Computed values

- the reaction CH3CH2CH2C* → CH3CH2CHC* + H* on Ir(100): RPBE//rev-vdW-DF2 E<sub>TS</sub> − E<sub>IS</sub>, with the adsorbed reactant as initial state 0.69 eV
- rutile GeO2 (P42/mnm) with Hf on 4.17% of the Ge sites (1.5×10²¹ cm⁻³), periodic array of neutral dopants, at the undoped r2SCAN lattice, no spin-orbit coupling: HSE06 on r2SCAN geometries (remark: this method missed its lab check) calculated change in the gap between the host-like VBM and CBM on doping 0.219 eV
- substitutional potassium on an tantalum site in a-Ni<sub>50</sub>Ta<sub>50</sub>, mean over sites: PBEsol on r2SCAN geometries (remark: not checked against measurements; a learned potential made the glass; only 2 sites gave a value) site-substitution energy against elemental bulk K and Ta 5.37 eV
- V_As–H complex near the Al<sub>2</sub>O<sub>3</sub>/cation-terminated In<sub>0.5</sub>Ga<sub>0.5</sub>As(001) interface, 4.9 Å into the In0.5Ga0.5As from interface 1, the upper cation-terminated (001) face of In0.5Ga0.5As against Al2O3: TASK (remark: one site in one model; one charge is only metastable; the same calculation in HSE06 missed its lab check) thermodynamic charge transition level ε(+2/0) referenced to the In<sub>0.5</sub>Ga<sub>0.5</sub>As valence band maximum -0.01 eV, thermodynamic charge transition level ε(+1/0) referenced to the In<sub>0.5</sub>Ga<sub>0.5</sub>As valence band maximum -0.27 eV
- adsorbate-free Pt (111) facet, surface Pt atom (bonded to 2 H and 9 Pt; 0.1 Å above the adsorbate-free surface's top heavy atom) beside the adsorbed product of the step H2 → H* + H* (H2 dissociates at a bond to H), coverage 0.94 per nm²: r2SCAN on r2SCAN+rVV10 geometries (remark: the program warned about the relaxation's electronic state; the product may have lower forms) Bader atomic charge q(Pt) in the electronic ground state 0.00 e, Q<sub>Bader</sub> of Pt (final state, incl. core-hole charge) 0.07 e
- SiH<sub>2</sub>Br<sub>2</sub>* dissociation into SiHBr<sub>2</sub>* and H* on the Si-terminated C49-TiSi<sub>2</sub>(021) surface (a < c < b): RPBE//rev-vdW-DF2 (remark: the path may rise further; only an estimate, as no saddle converged; the reactant is unbound in this method, so this means little) E<sub>TS</sub> − E<sub>IS</sub>, with the adsorbed reactant as initial state 0.69 eV
- gaseous MoCl5(NHMe), name: pentachloro(methylamido)molybdenum: binary-encounter-Bethe (BEB) theory on G0W0 levels//ωB97X-D3(BJ) (remark: not checked against measurements) total ionisation cross section σ<sub>ion</sub> for 100 eV electrons 27.2 Å², total ionisation cross section σ<sub>ion</sub> for 200 eV electrons 21.1 Å², total ionisation cross section σ<sub>ion</sub> for 500 eV electrons 12.1 Å², total ionisation cross section σ<sub>ion</sub> for 1000 eV electrons 7.29 Å²
- monoclinic HfO<sub>2</sub> (space group P2<sub>1</sub>/c), Zr<sub>Hf</sub>–Ti<sub>Hf</sub> pair, charge 0: r2SCAN Bader charge of one O atom 4.0 Å from the defect center -1.32 e, Bader charge of one O atom 4.1 Å from the defect center -1.35 e, Bader charge of one Hf atom 4.1 Å from the defect center 2.65 e